Calculated properties

- wurtzite BeO (#186), B on the Be site, charge +1, C3v symmetry, atom: the defect's B, with 4 O as neighbours: HSE06 at r2SCAN's lattice largest wavenumber from the one-atom partial Hessian (rest of the lattice frozen) 857 cm^-1
- BN (F-43m), Be on B's site next to interstitial H, charge 0, Cs symmetry, atom: the defect's Be, with 1 H and 3 N as neighbours: r2SCAN meta-GGA largest wavenumber from the one-atom partial Hessian (rest of the lattice frozen) 1008 cm^-1, middle principal Einstein frequency of the atom with the rest of the lattice held fixed 936 cm^-1, Einstein wavenumber along the softest principal axis (all other atoms fixed) 547 cm^-1
- cubic Y2O3 (Ia-3), interstitial O, charge +1, C1 symmetry, atom: the defect's O, with 1 O and 3 Y as neighbours: r2SCAN meta-GGA largest wavenumber from the one-atom partial Hessian (rest of the lattice frozen) 773 cm^-1, middle principal Einstein frequency of the atom with the rest of the lattice held fixed 430 cm^-1, Einstein wavenumber along the softest principal axis (all other atoms fixed) 131 cm^-1
- wurtzite GaN (P63mc), S on N's site next to a vacancy of N, charge +1, C1 symmetry, atom: the defect's S, with 4 Ga as neighbours: r2SCAN meta-GGA largest wavenumber from the one-atom partial Hessian (rest of the lattice frozen) 378 cm^-1, middle principal Einstein frequency of the atom with the rest of the lattice held fixed 362 cm^-1, Einstein wavenumber along the softest principal axis (all other atoms fixed) 339 cm^-1
- 2H-WS2 (P63/mmc), Cl on S's site next to interstitial H, 2H polytype, at the measured lattice, charge 0, Cs symmetry, atom: the defect's H, with 1 W and 1 Cl as neighbours: r2SCAN meta-GGA largest wavenumber from the one-atom partial Hessian (rest of the lattice frozen) 2332 cm^-1, middle principal Einstein frequency of the atom with the rest of the lattice held fixed 772 cm^-1, Einstein wavenumber along the softest principal axis (all other atoms fixed) 625 cm^-1
- zinc blende InP, C on the P site next to O on the P site, charge 0, Cs symmetry, atom: the defect's C, with 4 In as neighbours: r2SCAN meta-GGA (remark: the structure may be metastable in r2SCAN) largest wavenumber from the one-atom partial Hessian (rest of the lattice frozen) 553 cm^-1, middle principal Einstein frequency of the atom with the rest of the lattice held fixed 517 cm^-1, Einstein wavenumber along the softest principal axis (all other atoms fixed) 469 cm^-1
- 2H-MoS2 (P63/mmc), O on S's site next to Ti on Mo's site, 2H polytype, at the measured lattice, charge -2, Cs symmetry, atom: the defect's O, with 1 Ti and 2 Mo as neighbours: r2SCAN meta-GGA largest wavenumber from the one-atom partial Hessian (rest of the lattice frozen) 516 cm^-1, middle principal Einstein frequency of the atom with the rest of the lattice held fixed 471 cm^-1, Einstein wavenumber along the softest principal axis (all other atoms fixed) 441 cm^-1
- cubic BAs (#216), As-on-B antisite defect next to H in an interstitial position, charge +1, C3v symmetry, atom: the defect's H, with 1 As as neighbours: r2SCAN meta-GGA (remark: the cell may be too small) largest wavenumber from the one-atom partial Hessian (rest of the lattice frozen) 2052 cm^-1, middle principal Einstein frequency of the atom with the rest of the lattice held fixed 1105 cm^-1, Einstein wavenumber along the softest principal axis (all other atoms fixed) 1104 cm^-1
- monoclinic HfO2, Ca on the Hf site next to N on the O site, charge +3, at a 3-fold site of O, C1 symmetry, atom: the defect's N, with 3 O and 3 Hf as neighbours: r2SCAN meta-GGA (remark: the structure may be metastable in r2SCAN) largest wavenumber from the one-atom partial Hessian (rest of the lattice frozen) 855 cm^-1, middle principal Einstein frequency of the atom with the rest of the lattice held fixed 717 cm^-1, Einstein wavenumber along the softest principal axis (all other atoms fixed) 619 cm^-1
- diamond cubic Si (#227), S on a lattice site next to Se on a lattice site, charge 0, C3v symmetry, atom: the defect's S, with 3 Si as neighbours: RPBE at r2SCAN's lattice ωE (stiffest axis, all other atoms clamped, 64-site cell, 1 k-point) 280 cm^-1
- monoclinic ZrO2 (P21/c), N on O's site next to Si on Zr's site, charge -1, at a 4-fold site of O, C1 symmetry, atom: the defect's N, with 1 Si, 3 Zr and 4 O as neighbours: r2SCAN meta-GGA largest wavenumber from the one-atom partial Hessian (rest of the lattice frozen) 705 cm^-1, middle principal Einstein frequency of the atom with the rest of the lattice held fixed 503 cm^-1, Einstein wavenumber along the softest principal axis (all other atoms fixed) 485 cm^-1
- 4H-SiC, P on the C site next to vanadium on the Si site, 4H polytype, charge 0, C3v symmetry, atom: the defect's P, with 3 Si and 1 V as neighbours: PBEsol at r2SCAN's lattice largest wavenumber from the one-atom partial Hessian (rest of the lattice frozen) 437 cm^-1
- hexagonal La2O3, N on the O site next to a La vacancy, charge +1, at a 4-fold site of O, C1 symmetry, atom: the defect's N, with 2 O and 3 La as neighbours: r2SCAN meta-GGA largest wavenumber from the one-atom partial Hessian (rest of the lattice frozen) 836 cm^-1, middle principal Einstein frequency of the atom with the rest of the lattice held fixed 654 cm^-1, Einstein wavenumber along the softest principal axis (all other atoms fixed) 160 cm^-1
- α-Al2O3 (#167), Na on the Al site, charge -2, C3 symmetry, atom: the defect's Na, with 6 O as neighbours: PBEsol at r2SCAN's lattice largest wavenumber from the one-atom partial Hessian (rest of the lattice frozen) 418 cm^-1
- alpha-SnO, Na on the Sn site next to H in an interstitial position, charge 0, C1 symmetry, atom: the defect's H, with 1 O and 1 Na as neighbours: r2SCAN meta-GGA largest wavenumber from the one-atom partial Hessian (rest of the lattice frozen) 3274 cm^-1, middle principal Einstein frequency of the atom with the rest of the lattice held fixed 906 cm^-1, Einstein wavenumber along the softest principal axis (all other atoms fixed) 753 cm^-1
- sphalerite (ZnS), S-on-Zn antisite defect, charge +1, Cs but nearly C2v symmetry, atom: the defect's S, with 2 S as neighbours: r2SCAN meta-GGA largest wavenumber from the one-atom partial Hessian (rest of the lattice frozen) 303 cm^-1, middle principal Einstein frequency of the atom with the rest of the lattice held fixed 271 cm^-1, Einstein wavenumber along the softest principal axis (all other atoms fixed) 68 cm^-1
- wurtzite ZnO, N on the O site next to a Zn vacancy, charge -2, Cs symmetry, atom: the defect's N, with 3 Zn as neighbours: r2SCAN meta-GGA largest wavenumber from the one-atom partial Hessian (rest of the lattice frozen) 623 cm^-1, middle principal Einstein frequency of the atom with the rest of the lattice held fixed 606 cm^-1, Einstein wavenumber along the softest principal axis (all other atoms fixed) 303 cm^-1
- hexagonal GeO2, N on the O site next to P on the Ge site, charge 0, C1 symmetry, atom: the defect's P, with 1 N and 3 O as neighbours: r2SCAN meta-GGA largest wavenumber from the one-atom partial Hessian (rest of the lattice frozen) 781 cm^-1, middle principal Einstein frequency of the atom with the rest of the lattice held fixed 671 cm^-1, Einstein wavenumber along the softest principal axis (all other atoms fixed) 631 cm^-1
- zinc-blende GaP (F-43m), N on P's site next to O on P's site, charge 0, Cs symmetry, atom: the defect's N, with 4 Ga as neighbours: r2SCAN meta-GGA largest wavenumber from the one-atom partial Hessian (rest of the lattice frozen) 486 cm^-1, middle principal Einstein frequency of the atom with the rest of the lattice held fixed 469 cm^-1, Einstein wavenumber along the softest principal axis (all other atoms fixed) 438 cm^-1
- zircon-type HfSiO4, Al on the Si site next to Al on the Si site, charge 0, C1 symmetry, atom: the defect's Al, with 4 O as neighbours: HSE06 at r2SCAN's lattice largest wavenumber from the one-atom partial Hessian (rest of the lattice frozen) 695 cm^-1
- wurtzite AlN (P63mc), B on Al's site next to interstitial N, charge +1, Cs symmetry, atom: the defect's N, with 1 N, 1 B and 1 Al as neighbours: r2SCAN meta-GGA (remark: the ground state's spin is unsure) largest wavenumber from the one-atom partial Hessian (rest of the lattice frozen) 1088 cm^-1, middle principal Einstein frequency of the atom with the rest of the lattice held fixed 524 cm^-1, Einstein wavenumber along the softest principal axis (all other atoms fixed) 362 cm^-1
- CuAu-type InGaAs2, Be on the Ga site, In and Ga in alternate (001) planes (the real alloy is mostly random), charge -1, D2d symmetry, atom: the defect's Be, with 4 As as neighbours: r2SCAN meta-GGA largest wavenumber from the one-atom partial Hessian (rest of the lattice frozen) 415 cm^-1, middle principal Einstein frequency of the atom with the rest of the lattice held fixed 414 cm^-1, Einstein wavenumber along the softest principal axis (all other atoms fixed) 410 cm^-1
- α-Ge, C on a lattice site next to F in an interstitial position, at the measured lattice, charge +1, Cs symmetry, atom: the defect's C, with 4 Ge as neighbours: r2SCAN meta-GGA largest wavenumber from the one-atom partial Hessian (rest of the lattice frozen) 566 cm^-1, middle principal Einstein frequency of the atom with the rest of the lattice held fixed 522 cm^-1, Einstein wavenumber along the softest principal axis (all other atoms fixed) 476 cm^-1
- B3 AlAs, C on the As site next to H in an interstitial position, charge -2, C2v symmetry, atom: the defect's H, with 2 Al as neighbours: r2SCAN meta-GGA largest wavenumber from the one-atom partial Hessian (rest of the lattice frozen) 1280 cm^-1, middle principal Einstein frequency of the atom with the rest of the lattice held fixed 1219 cm^-1, Einstein wavenumber along the softest principal axis (all other atoms fixed) 792 cm^-1
- 2H-WSe2 (P63/mmc), N on Se's site next to N on Se's site, 2H polytype, at the measured lattice, charge 0, Cs symmetry, atom: the other of the defect's two N, with 3 W as neighbours: r2SCAN meta-GGA largest wavenumber from the one-atom partial Hessian (rest of the lattice frozen) 589 cm^-1, middle principal Einstein frequency of the atom with the rest of the lattice held fixed 570 cm^-1, Einstein wavenumber along the softest principal axis (all other atoms fixed) 535 cm^-1
- cubic In2O3, Mg on the In site, charge -1, S6 symmetry, atom: the defect's Mg, with 6 O as neighbours: r2SCAN meta-GGA largest wavenumber from the one-atom partial Hessian (rest of the lattice frozen) 316 cm^-1, middle principal Einstein frequency of the atom with the rest of the lattice held fixed 316 cm^-1, Einstein wavenumber along the softest principal axis (all other atoms fixed) 263 cm^-1